Simulation summary

magnesium hafnium zirconium nitride (Mg3HfZr2N6) (C2/m, monoclinic) / DFT (r2SCAN) / Zr NQCC (absolute value) 9.19 MHz / max. NQR freq. (Zr) 2.75 MHz
Nb-V-Pd compound NbVPd4 (C2/m, monoclinic) / DFT (r2SCAN) / V NQCC (absolute value) 2.33 MHz / max. NQR freq. (V) 0.468 MHz
GaBO3 (Pnma) / DFT (r2SCAN) / B NQCC (absolute value) 2.97 MHz / max. NQR freq. (B) 1.49 MHz
calcium rhodium gallium germanide (Ca2Rh3GaGe4) (P-4m2, tetragonal) / DFT (r2SCAN) / Ga NQCC (absolute value) 8.26 MHz / max. NQR freq. (Ga) 4.13 MHz
C8H11ClN4S (P-1, triclinic) / r²SCAN+rVV10 / Cl NQCC (absolute value) 65.1 MHz / max. NQR freq. (Cl) 32.7 MHz
hafnium gallium germanide (Hf2GaGe) (P21/m, monoclinic) / DFT (r2SCAN) / Ge NQCC (absolute value) 18.8 MHz / max. NQR freq. (Ge) 3.05 MHz
sodium lithium silver iodide (Na2LiAgI4) (Pmn21, orthorhombic) / r²SCAN+rVV10 / Li NQCC (absolute value) 0.0070 MHz / max. NQR freq. (Li) 0.0035 MHz / EFG tensor eigenvalue V_zz for Ag 0.55 ×10²¹ V/m² / EFG asymmetry parameter η at the Ag site 0.91
Cu5Zn2Al2 (C2/m) / DFT (r2SCAN) / Al NQCC (absolute value) 2.71 MHz / max. NQR freq. (Al) 0.811 MHz
KScTeSe (R3m, rhombohedral) / r²SCAN+rVV10 / Sc NQCC (absolute value) 0.418 MHz / max. NQR freq. (Sc) 0.090 MHz / EFG tensor eigenvalue V_zz for Te -0.162 ×10²¹ V/m² / EFG asymmetry parameter η at the Te site 0.00 / EFG tensor eigenvalue V_zz for Se -1.79 ×10²¹ V/m² / EFG asymmetry parameter η at the Se site 0.00
rubidium potassium magnesium hydride (RbK2Mg3H9) (R-3m, rhombohedral) / DFT (r2SCAN) / K NQCC (absolute value) 0.987 MHz / max. NQR freq. (K) 0.493 MHz
Sc4Ir2ZnGa (R-3m) / DFT (r2SCAN) / Ga NQCC (absolute value) 0.357 MHz / max. NQR freq. (Ga) 0.178 MHz
Pb2BiVO6 (Pnma) / DFT (r2SCAN) / V NQCC (absolute value) 4.20 MHz / max. NQR freq. (V) 0.882 MHz
LiMnAs2O7 (P1, triclinic) / r²SCAN+U / Mn NQCC (absolute value) 43.6 MHz / max. NQR freq. (Mn) 13.1 MHz
CsLa(NH2)4 (Cc) / DFT (r2SCAN) / La NQCC (absolute value) 15.0 MHz / max. NQR freq. (La) 3.10 MHz
Cu3AsO4 (I-42m, tetragonal) / DFT (r2SCAN) / O NQCC (absolute value) 7.30 MHz / max. NQR freq. (O) 2.19 MHz
NbVAl2 (I4/mmm) / DFT (r2SCAN) / V NQCC (absolute value) 4.99 MHz / max. NQR freq. (V) 1.07 MHz / EFG tensor eigenvalue V_zz for Al -2.47 ×10²¹ V/m² / EFG asymmetry parameter η at the Al site 0.01 / Al NQCC (absolute value) 8.76 MHz / max. NQR freq. (Al) 2.63 MHz
Ca4Sb2N (I4/mmm, tetragonal) / r²SCAN+rVV10 / N NQCC (absolute value) 0.671 MHz / max. NQR freq. (N) 0.503 MHz
C6H14ClNO3Zn (P-1, triclinic) / r²SCAN+rVV10 / Zn NQCC (absolute value) 15.9 MHz / max. NQR freq. (Zn) 4.68 MHz / EFG tensor eigenvalue V_zz for Cl 9.73 ×10²¹ V/m² / EFG asymmetry parameter η at the Cl site 0.01 / Cl NQCC (absolute value) 19.2 MHz / max. NQR freq. (Cl) 9.61 MHz
chromium chloride (CrCl2) (P21/c, monoclinic) / r²SCAN+U / Cl NQCC (absolute value) 19.0 MHz / max. NQR freq. (Cl) 9.49 MHz
calcium rhodium ruthenium oxide (CaRhRuO6) (P-31c, trigonal) / DFT (r2SCAN) / O NQCC (absolute value) 3.33 MHz / max. NQR freq. (O) 0.926 MHz
potassium gadolinium selenide (KGdSe4) (P4/nbm, tetragonal) / r²SCAN+rVV10 / Gd NQCC (absolute value) 87.4 MHz / max. NQR freq. (Gd) 43.7 MHz / EFG tensor eigenvalue V_zz for Se 54.6 ×10²¹ V/m² / EFG asymmetry parameter η at the Se site 0.10
rubidium gallium bromide (Rb4GaBr5) (I4, tetragonal) / r²SCAN+rVV10 / Ga NQCC (absolute value) 20.5 MHz / max. NQR freq. (Ga) 10.3 MHz
Na3Li(NO3)4 (R32, rhombohedral) / DFT (r2SCAN) / Li NQCC (absolute value) 0.028 MHz / max. NQR freq. (Li) 0.014 MHz
La-Cu-Al compound LaCuAl (P-62m, hexagonal) / DFT (r2SCAN) / Al NQCC (absolute value) 2.15 MHz / max. NQR freq. (Al) 0.619 MHz
LaNiIn (C2/m) / DFT (r2SCAN) / Ni NQCC (absolute value) 39.8 MHz / max. NQR freq. (Ni) 20.1 MHz / EFG tensor eigenvalue V_zz for In -8.99 ×10²¹ V/m² / EFG asymmetry parameter η at the In site 0.94 / In NQCC (absolute value) 168 MHz / max. NQR freq. (In) 25.9 MHz
LuCoSi (Pnma) / DFT (r2SCAN) / Co NQCC (absolute value) 48.3 MHz / max. NQR freq. (Co) 9.36 MHz / EFG tensor eigenvalue V_zz for Si 1.44 ×10²¹ V/m² / EFG asymmetry parameter η at the Si site 0.93
C22H18CoN2O10 (P-1, triclinic) / r²SCAN+rVV10 / Co NQCC (absolute value) 165 MHz / max. NQR freq. (Co) 35.3 MHz
Ba-Ir-Au-Ga compound BaIrAuGa2 (P4/mmm, tetragonal) / DFT (r2SCAN) / Ga NQCC (absolute value) 103 MHz / max. NQR freq. (Ga) 51.4 MHz
La-Co-Ru compound La3CoRu (P21/m, monoclinic) / DFT (r2SCAN) / Ru NQCC (absolute value) 149 MHz / max. NQR freq. (Ru) 40.8 MHz
zirconium nickel antimonide (ZrNiSb) (P-6m2, hexagonal) / DFT (r2SCAN) / Ni NQCC (absolute value) 11.9 MHz / max. NQR freq. (Ni) 5.95 MHz / EFG tensor eigenvalue V_zz for Sb 2.22 ×10²¹ V/m² / EFG asymmetry parameter η at the Sb site 0.00 / Sb NQCC (absolute value) 29.1 MHz / max. NQR freq. (Sb) 8.74 MHz
CaCuP (P63/mmc) / DFT (r2SCAN) / Cu NQCC (absolute value) 62.5 MHz / max. NQR freq. (Cu) 31.3 MHz / EFG tensor eigenvalue V_zz for P -0.87 ×10²¹ V/m² / EFG asymmetry parameter η at the P site 0.00
Co-Pt-Zn compound CoPtZn2 (P4/mmm, tetragonal) / DFT (r2SCAN) / Zn NQCC (absolute value) 8.11 MHz / max. NQR freq. (Zn) 2.24 MHz